{"compound": "CoFeIr2", "space_group": "I-4m2", "method": "r2SCAN", "reflectance at a wavelength of 450 nm [%]": 69, "reflectance at a wavelength of 550 nm [%]": 66, "reflectance at a wavelength of 633 nm [%]": 64, "reflectance at a wavelength of 650 nm [%]": 64}
{"compound": "Nb2Cr3Al", "space_group": "R-3m", "method": "r2SCAN", "remark": "metallic, and in good metals electrons carry most of the heat", "Wiedemann–Franz electronic thermal conductivity at room temperature [W m-1 K-1]": 39, "bulk-to-shear modulus ratio": 2.28, "longitudinal acoustic velocity [km/s]": 6.86, "transverse speed of sound [km/s]": 3.61, "average sound velocity [km/s]": 4.04, "ΘD [K]": 497, "κph,min [W m-1 K-1]": 1.3}
{"compound": "As2FePd3", "space_group": "C2/m", "method": "r2SCAN", "Fe 3d partial density of states at the Fermi level per eV per Fe atom": 0.50, "Pd 4d partial density of states at the Fermi level per eV per Pd atom": 0.21, "As 4s partial density of states at the Fermi level per eV per As atom": 0.038, "As 4p partial density of states at the Fermi level per eV per As atom": 0.18}
{"compound": "Cu2La8Rh", "space_group": "C2/m", "method": "r2SCAN", "real permittivity ε′ at 633 nm": -9.7, "imaginary dielectric function ε2(633 nm)": 23}
{"compound": "KPo2Y", "space_group": "R-3m", "method": "r2SCAN+rVV10", "average QTAIM charge of K [e]": 0.78, "average QTAIM charge of Y [e]": 1.82, "average QTAIM charge of Po [e]": -1.30}
{"compound": "Rb3WI2F6", "space_group": "C2/m", "method": "r2SCAN+U", "Nv at room temperature [per cm³]": 2e+20, "splitting between the top valence band and the next same-spin band [eV]": 0.10, "ΔE to VB top of opposite spin [eV]": 0.00}
{"compound": "monoclinic O4ReTl", "method": "r2SCAN", "energy separation ΔE to the next valence band [eV]": 0.00}
{"compound": "CaRh2", "space_group": "P63/mmc", "method": "r2SCAN", "first-neighbor distance r(Rh–Rh) [Å]": 2.60, "nearest-neighbour Ca–Rh distance [Å]": 3.08}
{"compound": "La2MgPt4Sn3", "space_group": "P-4m2", "method": "r2SCAN", "spectral position of the reflectivity minimum [nm]": 420, "minimum reflectance of the dip [%]": 34}
{"compound": "Y2Ag2Zn15", "space_group": "R-3m", "method": "r2SCAN", "first-neighbor distance r(Zn–Zn) [Å]": 2.53, "nearest-neighbour Ag–Zn distance [Å]": 2.70, "nearest-neighbour Y–Ag distance [Å]": 3.06}
{"compound": "Cu2GeS4Sr", "space_group": "P3221", "method": "r2SCAN", "Cu 3d electron count per atom (filled states)": 9.8, "mean energy of the filled copper 3d states measured from the valence band edge [eV]": -1.89, "Ge 4s electron count per atom (filled states)": 1.2, "mean energy of the filled germanium 4s states measured from the valence band edge [eV]": -10.91, "Ge 4p electron count per atom (filled states)": 2.2, "S 3p electron count per atom (filled states)": 4.9}
{"compound": "In3Sr2", "space_group": "Fdd2", "method": "r2SCAN", "ΔEf [eV atom⁻¹]": -0.55}
{"compound": "La2HfPt3Ge4", "space_group": "P-4m2", "method": "r2SCAN", "bulk modulus B0 [GPa]": 123}
{"compound": "B6Nb2V", "space_group": "P6/mmm", "method": "r2SCAN", "magnitude of the V quadrupole coupling constant [MHz]": 1.71, "highest-frequency V NQR line [MHz]": 0.365, "principal component of the electric field gradient at the boron site [×10²¹ V/m²]": -0.28, "electric field gradient asymmetry η at the boron nucleus": 0.49, "magnitude of the B quadrupole coupling constant [MHz]": 0.270, "highest-frequency B NQR line [MHz]": 0.140}
{"compound": "KO8S2Yb", "space_group": "P-1", "method": "r2SCAN", "modulus of the Yb atomic spin moment with SO coupling [μB]": 0.85, "net μ_spin (SOC) [μB per formula unit]": 0.91}
{"compound": "MnIr2Zn", "space_group": "Fm-3m", "method": "r2SCAN", "Mn 3d electron count per atom (filled states)": 5.5, "EF-referenced center of mass of the occupied Mn 3d partial DOS [eV]": -2.92, "Ir 5d electron count per atom (filled states)": 8.2, "EF-referenced center of mass of the occupied Ir 5d partial DOS [eV]": -2.99, "Zn 3d electron count per atom (filled states)": 9.9, "EF-referenced center of mass of the occupied Zn 3d partial DOS [eV]": -7.13}
{"compound": "Ca3GaPd8", "space_group": "R3m", "method": "r2SCAN", "density ρ [g cm⁻³]": 7.84}
{"compound": "Sc2Cr4Ni3C3", "space_group": "C2/c", "method": "r2SCAN", "density of states at the Fermi level [per eV per atom]": 0.63}
{"compound": "Br6CsU", "space_group": "R-3m", "method": "r2SCAN+U shifted to the HSE06 gap", "refractive index for 589 nm light polarised normal to the c axis": 1.93, "nc(589 nm)": 1.94}
{"compound": "Co2FeSe4", "space_group": "Cm", "method": "r2SCAN", "Drude plasma energy ħΩ_p [eV]": 1.23, "root-mean-square Fermi velocity [×10⁵ m/s]": 1.68, "ρ·λ [×10⁻¹⁶ Ω m²]": 58.2, "ħω_p,min [eV]": 0.78, "largest principal plasma frequency [eV]": 1.44, "ρλ product along the best axis [×10⁻¹⁶ Ω m²]": 44.2}
{"compound": "Ni3PZn2", "space_group": "R-3m", "method": "r2SCAN", "ε2 at 3 eV excluding the intraband (Drude) term": 12, "ε2 at 5 eV excluding the intraband (Drude) term": 9.7}
{"compound": "AlO6Sc3", "space_group": "Cmc21", "method": "r2SCAN", "Bader volume averaged over Sc sites [Å³]": 8.4, "Bader volume averaged over Al sites [Å³]": 3.6, "Bader volume averaged over O sites [Å³]": 13.3}
{"compound": "L12 MnPt3", "space_group": "Pm-3m", "method": "r2SCAN", "modulus of rigidity (G) [GPa]": 93.4, "Young's modulus of elasticity [GPa]": 247, "transverse contraction ratio": 0.32, "density ρ [g cm⁻³]": 17.8, "incompressibility K [GPa]": 229, "universal elastic anisotropy index": 0.41}
{"compound": "ordered Mg0.625Zn0.375", "space_group": "Cmmm", "method": "r2SCAN", "Bader volume averaged over Mg sites [Å³]": 7.8, "Bader volume averaged over Zn sites [Å³]": 36.6}